1. N vacancy in the near-interface region of Si$_3$N$_4$ on polar-face Al$_{0.25}$Ga$_{0.75}$N, 3.7 Å into the amorphous Si3N4 from interface 2, the N face, (000-1), of Al0.25Ga0.75N against Si3N4, at a site bonded to 3 Si: HSE (remark: one site in one model; includes a wider rearrangement of the stack; the carrier is trapped on other atoms nearby; the defect moves or rebonds away from this site; not converged with the cell's size; this method missed its lab check) transition level above valence band of Al0.25Ga0.75N (+3/0) 1.69 eV, transition level below conduction band of Al0.25Ga0.75N (+3/0) 2.04 eV, transition level above valence band of amorphous Si3N4 (+3/0) 1.05 eV, transition level below conduction band of amorphous Si3N4 (+3/0) 3.39 eV
2. Ti in the symmetric tilt Σ3(111)/[1$\bar{1}$0] GB of fcc Al, one solute atom per 0.83 nm²: r²SCAN (remark: only its sign was checked against measurements; may depend on the cell's size) Rice-Wang change in the work of separation per solute atom (negative if embrittling) (solute left where the cleavage finds it) 0.43 eV, change in the work of separation per area (solute left where the cleavage finds it) 0.08 J/m²
3. amorphous Si$_{28}$B$_6$P$_4$O$_{75}$ (BPSG, 3 B : 2 P : 14 Si), one He atom, at one cell's bottleneck, in a ring of 4 Si, 1 B, 2 P and 7 O atoms, centred 2.03 Å from the nearest atom of the undisturbed glass, closest contact He to O 2.33 Å, at the transition state: r2SCAN+rVV10 (remark: the glass is a bond-switching model) harmonic wavenumber of the guest with the glass held still (highest mode) 410 cm-1, harmonic wavenumber of the guest with the glass held still (2nd highest mode) 360 cm-1
4. the gas-phase dissociation Co(CO)(NO)(PH3) → Co(CO)(PH3) + NO: r2SCAN-D4//ωB97X-D3(BJ) (remark: not checked against measurements; the double hybrid and the other functionals disagree) bond dissociation energy at 0 K 2.51 eV
5. a free-standing (100) film of 6 cation layers cut from polar orthorhombic (Pca21) ZrO2, polar axis c, 1×2 cell, bare, doped with 1 La for Zr and 1 interstitial H per 51 Å² cell, dopants in the second cation layer: r2SCAN on r2SCAN+rVV10 geometries (remark: the same calculation in r2SCAN+rVV10 missed its lab check; includes a move of the H to the surface) segregation energy from the film's middle (negative if favorable) -1.001 eV per La
6. hydroxylated m-HfO$_2$($\bar{1}$11) with terminal and bridging OH coverages of 2.3 and 2.3 nm⁻², surface O atom (bonded to Hf, and to Hf of the adsorbate; level with the adsorbate-free surface's top heavy atom) beside the adsorbed product of the step O-H* + (O)2Hf(C5H5)(NMe2)* → (O)3Hf(C5H5)* + HNMe2 (earlier: HfCp(NMe2)3 binds at O-H and loses NMe2 as HNMe2, then the grafted group loses NMe2 as HNMe2 to another O-H), coverage 0.76 per nm²: r2SCAN on r2SCAN+rVV10 geometries (remark: the product may have lower forms) Bader charge of O (ground state) -1.22 e, Bader charge of O (with the core hole, counting its charge) -0.73 e
7. B at the Σ9 (114)[1-10] symmetric tilt grain boundary in bcc Mo, interstitial, 1.19 solute atoms per nm²: r2SCAN + Landauer transport (remark: this method missed its lab check on pure metals' clean boundaries) specific resistance added to the clean boundary's -0.017 fΩ m², specific resistance 0.874 fΩ m², mean electron reflection probability 51.8 %, Landauer conductance per area 0.5926 ×10¹⁵ S/m²
8. Rh(chd) adsorbed on Rh(111), chd: 1,3-cyclohexadiene: rev-vdW-DF2 (remark: this method missed its lab check) formation energy (against Rh(s), CH4(g) and H2(g)) 5.57 eV
9. anatase TiO2 with 1 La for Ti and 1 Sb for Ti in 8 formula units, lowest arrangement found, stress-free, space group P1, the ideal anatase cell's axes a ≤ b: LDA (remark: the same calculation in PBEsol on the r2SCAN+rVV10 structure missed its lab check) optical permittivity along a 5.82, optical permittivity along b 5.62, optical permittivity along c 5.30
10. interstitial H in amorphous In-Ga-Zn oxide (In:Ga:Zn = 2:1:3), 162-atom sample no. 5: HSE06 + transition-state theory with r2SCAN prefactors (remark: a learned potential made the glass; the activation energy is too high, to judge by measurements) log10 of the defect's diffusivity in cm²/s (charge +1, at 100 °C) -21.4, log10 of the defect's diffusivity in cm²/s (charge +1, at 200 °C) -17.1, log10 of the defect's diffusivity in cm²/s (charge +1, at 300 °C) -14.2, log10 of the defect's diffusivity in cm²/s (charge +1, at 400 °C) -12.3
11. amorphous SiO2, reaction Si-O + H2O → Si-OH + H-O of one molecule with one Si-O bond, at one 1.65 Å bond picked for a low product, with the attacked Si bonded to 4 O, and the leaving O to 2 Si at an angle of 157° to the bond: r2SCAN on r2SCAN+rVV10 geometries (remark: the same calculation in r2SCAN+rVV10 missed its lab check on reaction energies; a learned potential made the glass) reaction energy (from the free gas and the empty glass, negative if favourable) -0.69 eV
12. ZnCl + HCl abstraction channel of the gas-phase H + ZnCl$_2$ reaction: PBE0-D3(BJ)//ωB97X-D3(BJ) (remark: the same calculation in ωB97M-V missed its lab check on activation energies) activation enthalpy at 298 K (from separated reactants, doublet path) 16.1 kJ/mol
13. wurtzite ZnO(0001) hydroxylated with 5.6 bridging OH per nm², after substitution of 1.8 OH per nm² by F, 1.08 nm² cell: r2SCAN+rVV10 (remark: the polar slab has an unscreened field) shift of the vacuum level from the unmodified surface (against the potential deep in the slab) 0.82 eV
14. zircon-type hafnium orthosilicate, Si-on-Hf antisite, charge -1, spin 1/2, about C1 symmetry, nucleus: Si with 3 O at 1.74 to 1.78 Å, part of the defect and with the most spin: PBEsol on HSE06 geometries net spin on the atom (in its Voronoi cell) 0.580 electrons
15. the gas-phase oxidative addition RhCl(CO) + HCl → RhHCl2(CO): PBE0-D3(BJ)//ωB97X-D3(BJ) (remark: the same calculation in ωB97M-V missed its lab check on activation energies) activation enthalpy at 298 K (from separated reactants, triplet path) 35.6 kJ/mol
16. gas-phase reaction SiH4 + H2O → SiH3(OH) + H2: PBE0-D3(BJ) magnitude of the transition state's imaginary frequency 1225 cm-1, O-H distance in the transition state (breaking bond) 1.115 Å, Si-H distance in the transition state (breaking bond) 1.748 Å, H-H distance in the transition state (forming bond) 1.157 Å, Si-O distance in the transition state (forming bond) 1.874 Å
17. adlayer of ScCp on Sc/Si-terminated ScSi(010) (axes c < a < b), 1.16 nm² cell: rev-vdW-DF2 (remark: not checked against measurements; lies above a mixture of thinner and denser layers in rev-vdW-DF2) mean formation energy per adsorbate (1.7 per nm², against Sc(s), CH4(g) and H2(g)) 4.04 eV, mean formation energy per adsorbate (2.6 per nm², against Sc(s), CH4(g) and H2(g)) 3.93 eV
18. bare Cu(111) surface, tricarbonyl(trimethylenemethane)ruthenium adsorbed on a full inhibitor layer of iodoethane (bound by EtI → C2H5* + I*; 2.7 per nm²), less one molecule per cell,, 1.48 nm² cell: transition-state theory on r2SCAN+rVV10 (remark: not checked against measurements; with estimated vibrations) Arrhenius activation energy of molecular desorption (250 °C) 0.67 eV, log10 of the prefactor of molecular desorption in s⁻¹ (250 °C) 17.6, log10 of the rate constant of molecular desorption in s⁻¹ (150 °C) 9.6, log10 of the rate constant of molecular desorption in s⁻¹ (250 °C) 11.1, log10 of the rate constant of molecular desorption in s⁻¹ (350 °C) 12.1
19. bare W(110) surface, reaction HfCl4 → HfCl3* + Cl* at a full inhibitor layer of butanethiol (bound by BuSH → C4H9* + S* + ½ H2; 2.7 per nm²), 1.48 nm² cell: optB88-vdW//r2SCAN+rVV10 (remark: not checked against measurements; the inhibitors move aside, over an unknown barrier; the top may be a constrained point on the way into the layer) transition-state energy (relative to the separated reactants) -0.62 eV, shift of the transition-state energy by the inhibitor (inhibited less uninhibited surface, each at its best site) 1.83 eV
20. C2H2 adsorbed on Ru(0001) precovered with 3.9 O per nm², 1.02 nm² cell: rev-vdW-DF2 shortest bond from adsorbate C to surface Ru 2.15 Å, C-H bond length within the adsorbate 1.10 Å, C-C bond length within the adsorbate 1.42 Å
21. TaCoSi (Pnma, no. 62), r2SCAN structure, axes b < a < c: r²SCAN product ρλ of resistivity and mean free path (constant mean free path, along a) 75.7 ×10⁻¹⁶ Ω m², product ρλ of resistivity and mean free path (constant mean free path, along b) 40.8 ×10⁻¹⁶ Ω m², product ρλ of resistivity and mean free path (constant mean free path, along c) 57.7 ×10⁻¹⁶ Ω m², product ρλ of resistivity and mean free path (constant mean free path, from the conductivity's mean over directions) 54.5 ×10⁻¹⁶ Ω m²
22. corundum (aluminium oxide), F–vacancy complex (F$_{O}$–V$_{O}$), charge 0, spin 1/2, about C1 symmetry, nucleus: Al with 4 O at 1.84 to 1.97 Å and 1 F at 2.07 Å, 2.62 Å from the atom with the most spin: HSE (remark: the sign means little, as η is near 1) quadrupole coupling eQVzz/h of ²⁷Al -11.2 MHz, field-gradient asymmetry η 0.92
23. gas-phase ligand-exchange reaction ZrCl$_4$ + SiH$_2$I$_2$ → ZrCl$_3$I + SiH$_2$ClI: transition-state theory with Eckart tunneling on CCSD(T)//ωB97X-D3(BJ) (remark: not checked against measurements; its basis overbinds saddles with such heavy atoms, so the barrier is probably too low) log10 of the rate constant in cm³ molecule⁻¹ s⁻¹ (100 °C, high-pressure limit) -25.9, log10 of the rate constant in cm³ molecule⁻¹ s⁻¹ (200 °C, high-pressure limit) -23.6, log10 of the rate constant in cm³ molecule⁻¹ s⁻¹ (300 °C, high-pressure limit) -22.0, log10 of the rate constant in cm³ molecule⁻¹ s⁻¹ (400 °C, high-pressure limit) -20.9
24. one Ca atom on free-standing monolayer h-BN with a 21.8° tilt boundary of pentagons and heptagons, with B-B bonds: r2SCAN+rVV10 (remark: not checked against measurements) barrier to pass through the sheet from where it lands (from above) 5.12 eV, barrier to pass through the sheet from where it lands (from below) 5.08 eV